DFT results

With DFT-r2SCAN, we obtain for Mg2Au3Al2 (C2/m, no. 12) a Fermi-level DOS including spin-orbit effects of 0.32 per eV per atom.

With r2SCAN+U, we obtain for Ni(SO4)2 (R3, no. 146) a mean Bader effective charge QB of Ni of 1.53 e, a mean Bader effective charge QB of S of 4.11 e and a mean Bader effective charge QB of O of -1.22 e.